crystal & space group & method & result \\
\hline
half-Heusler PtTiGe & F-43m & DFT-PBEsol & isotropic shear modulus μ (Hill approximation) 64.36 GPa; Hill-averaged Young's modulus 171.2 GPa; elastic stiffness c11 223.6 GPa; elastic stiffness c12 139.3 GPa; elastic stiffness c44 85.49 GPa; Poisson's ratio (Hill) 0.330 \\
Cu4MgCaSi2Se6Te2 & Cm & PET-OMat-S (machine-learned potential) & isotropic shear modulus μ (Hill approximation) 17.87 GPa; Hill-averaged Young's modulus 47.41 GPa; maximum zone-centre phonon frequency ω_max of the modelled cell 392.9 cm^-1; alloy formation enthalpy from the Cm parent compounds MgCu2SiSe3Te and CaCu2SiSe3Te 10.67 meV/atom; Poisson's ratio (Hill) 0.327; aggregate compressional wave velocity V_P 3.839 km s⁻¹ \\
Ca6SeTe2S3 & C2 & DFT-PBEsol & isotropic shear modulus μ (Hill approximation) 32.99 GPa; Hill-averaged Young's modulus 81.29 GPa; alloy formation enthalpy from the C2/m parent compounds Ca6SeTe5 and Ca6SeS5 44.90 meV/atom; Poisson's ratio (Hill) 0.232; aggregate compressional wave velocity V_P 5.130 km s⁻¹; transverse sound velocity v_t of the polycrystalline aggregate 3.030 km s⁻¹ \\
ordered KC2N2I0.5Br0.5 & C2/m & DFT-PBEsol & isotropic shear modulus μ (Hill approximation) 3.32 GPa; Hill-averaged Young's modulus 9.01 GPa; maximum zone-centre phonon frequency ω_max of the modelled cell 2159 cm^-1; Poisson's ratio (Hill) 0.357; aggregate compressional wave velocity V_P 2.609 km s⁻¹; transverse sound velocity v_t of the polycrystalline aggregate 1.231 km s⁻¹ \\